DFT results

formula	system	method	remark	result
amorphous In-Ga-Zn oxide (In:Ga:Zn = 4:1:1)	O atom (bonded to 3 In; 2.79 Å from the defect) at an O vacancy (charge +2; the missing O was bonded to 4 In; nearest metals In at 2.0 Å, In at 2.6 Å, In at 2.6 Å, In at 2.7 Å and In at 3.6 Å)	HSE06 on r2SCAN geometries	such values missed their lab check; a learned potential made the glass; includes a lasting rearrangement of the glass	oxygen-17 quadrupolar coupling C_Q 4.95 MHz
6-atom palladium cluster on the (111) surface of platinum	lowest-energy isomer identified, without surface reaction	RPBE	the same calculation in r2SCAN+rVV10 missed its lab check	energy released per atom when isolated adatoms aggregate into the cluster (positive if exothermic) 0.16 eV; reaction energy for cluster(N) → cluster(N−1) + isolated adatom, all adsorbed 0.27 eV; Eb = (E_slab + n E_atom − E_cluster/slab)/n 2.84 eV; energy to split into supported clusters of 4 and 2 atoms 0.43 eV; energy to split into supported clusters of 3 and 3 atoms 0.41 eV
interfacial F at coincident Ru(0001)/TiN(001)	1 solute per 1.01 nm², 16:11 surface unit cell match, twist angle 4.3°, TiN strain 3.1% and -0.2%	r²SCAN	not checked against measurements; an idealized interface, with no sites tried inside the TiN	solute free-surface segregation energy, TiN fracture surface vs bulk Ru substitutional site (negative if favourable) -6.32 eV
amorphous AlF3	reaction Al(NH3)* + 3 F* → Al vacancy + AlF3(NH3)(g) at a top Al atom (originally bonded to 5 F), 1.39 nm² cell	r2SCAN+rVV10	not checked against measurements; a state may be metastable; one site of one small amorphous model	energy to desorb the etch product 3.85 eV
polar o-ZrO2 co-doped on the cation sublattice with Al (6.25%) and Ta (6.25%)	(001) film under -2% biaxial strain, one quasirandom Zr28Al2Ta2O64 supercell, lowest of the unconstrained polarization-reversal paths found, 32 f.u. reversed	r2SCAN+rVV10	-	average volume per cation in the transition-state structure 32.59 Å3; calculated band gap (at the transition state) 4.11 eV
NH3 adsorbed at Ru(0001) with 3.1 nm⁻² of pre-adsorbed Me-amd	1.59 nm² cell, Me-amd: N,N'-dimethylacetamidinate	optB88-vdW//rev-vdW-DF2	the same calculation in rev-vdW-DF2 missed its lab check on clean surfaces	adsorption energy, with more negative values meaning stronger binding -0.52 eV
reaction SiH3CH3* → CH3* + SiH3* on Si-terminated MnP-type RhSi(011) (axes b < a < c) precovered with 4.4 CH2CHCH2 per nm²	A = 1.58 nm²	harmonic transition-state theory on optB88-vdW//rev-vdW-DF2	the same calculation in rev-vdW-DF2 missed its lab check on clean surfaces' barriers; the layer rearranges into a higher form than its reference, and a lower one may exist; the barrier may be too high, as the path starts above the reactants' lowest state	300 °C reverse rate constant per site at unit coverages, log10(k/s⁻¹) -26.1
aqueous-phase reaction between Br2 and SiH(OSiH3)3 forming HBr and SiBr(OSiH3)3	1 M undissociated species in pure water, implicit solvent only	LC-ωPBE-D3(BJ)/SMD//B3LYP-D4	checked against only a few measurements	Gibbs free energy of reaction at 25 °C -206.5 kJ mol⁻¹